Simulation summary

compound	symmetry	case	functional	remark	result
In2MnO6Sn	R3	-	r2SCAN+U	-	root-mean-square displacement of Mn along one axis at 298 K 0.078 angstrom; root-mean-square displacement of In along one axis at 298 K 0.066 angstrom; root-mean-square displacement of Sn along one axis at 298 K 0.060 angstrom; root-mean-square displacement of O along one axis at 298 K 0.076 angstrom
AgGaSe4Zn2	Pm	-	HSE06 with spin–orbit coupling	-	300 K undoped thermopower along the axis of third-highest σ -830 μV K⁻¹; 600 K undoped thermopower along the axis of third-highest σ -441 μV K⁻¹; 900 K undoped thermopower along the axis of third-highest σ -310 μV K⁻¹
P3Ru	P-1	evaluated at temperature T = 300 K	r2SCAN meta-GGA	-	median mean free path of heat-carrying phonons 150 nm; median speed of heat-carrying phonons 4.4 km s⁻¹; median lifetime of heat-carrying phonons 31 ps
BaCu2S4Sn	P3121	-	r2SCAN meta-GGA	-	phonon free energy F_ph(50 K) 32 meV atom⁻¹; phonon free energy F_ph(100 K) 27 meV atom⁻¹; phonon free energy F_ph(200 K) 6 meV atom⁻¹; phonon free energy F_ph(298 K) -25 meV atom⁻¹; phonon free energy F_ph(600 K) -162 meV atom⁻¹; phonon free energy F_ph(1000 K) -404 meV atom⁻¹
orthorhombic Ba2O7P2	-	evaluated at temperature T = 600 K	r2SCAN meta-GGA	-	cubic anharmonic force as a percentage of the harmonic force at classical thermal displacements 20; percentage of the inverse lifetime of heat-carrying phonons due to four-phonon collisions 21; percent of lattice heat conduction due to interband phonon tunneling 40
Ba2Mg2Sb3	C2/m	electron carriers	HSE06 with spin–orbit coupling	-	maximum S²σ/τ at 300 K 7.6 ×10¹⁰ W/(m K² s); maximum S²σ/τ at 600 K 13 ×10¹⁰ W/(m K² s); maximum S²σ/τ at 900 K 15 ×10¹⁰ W/(m K² s)
Ba2S2Se2Zr	I4/mmm	evaluated at temperature T = 300 K	r2SCAN+rVV10	-	frequency below which phonons contribute 50% of κ_L 81 cm⁻¹; frequency below which phonons contribute 90% of κ_L 204 cm⁻¹
IS8Si2Tb3	C2/c	-	r2SCAN meta-GGA	-	static ε_r 15.1
Na2O5Si2	P21/c	-	r2SCAN meta-GGA	-	calculated minimum vertical gap between the valence and conduction bands 5.27 eV
6R-I2Pb	-	electron carriers	r2SCAN with spin–orbit coupling	-	600 K Seebeck coefficient when doped to 1e+18 carriers per cubic centimeter -554 μV K⁻¹; 600 K Seebeck coefficient when doped to 1e+19 carriers per cubic centimeter -357 μV K⁻¹; 600 K Seebeck coefficient when doped to 1e+20 carriers per cubic centimeter -171 μV K⁻¹; 600 K Seebeck coefficient when doped to 1e+21 carriers per cubic centimeter -36 μV K⁻¹
F6Ge2Sn	C2/c	-	r2SCAN and r2SCAN+rVV10	-	wavenumber of the highest-lying longitudinal polar phonon 580 cm⁻¹
chalcopyrite GaInP2	-	-	r2SCAN meta-GGA	-	root-mean-square displacement of In along one axis at 0 K 0.040 angstrom; root-mean-square displacement of Ga along one axis at 0 K 0.043 angstrom; root-mean-square displacement of P along one axis at 0 K 0.048 angstrom
Ag2O4SiZn	I-4	-	r2SCAN meta-GGA	-	√⟨u_c²⟩ of O at 298 K 0.126 angstrom; root mean square atomic displacement (O, ⊥ c, 298 K) 0.114 angstrom
KNaS	Pnma	evaluated at temperature T = 300 K	r2SCAN meta-GGA	-	lattice thermal conductivity along the a axis 1.9 W m-1 K-1; b-axis lattice thermal conductivity 2.4 W m-1 K-1; c-axis phonon thermal conductivity k_ph 1.9 W m-1 K-1
Co2GeO4	R-3m	evaluated at temperature T = 600 K	r2SCAN+U	-	a-axis lattice thermal conductivity of a single 100 nm grain 6.7 W m-1 K-1; grain-interior phonon thermal conductivity parallel to b at 100 nm grain size 6.7 W m-1 K-1; κ_L ∥ c (within one 100 nm grain) 7.2 W m-1 K-1
AgHoTe2	P-421m	-	r2SCAN and r2SCAN+rVV10	signs depend on the cell's orientation	41 component of the linear electro-optic tensor r 1.16 pm/V; 63 component of the linear electro-optic tensor r 0.27 pm/V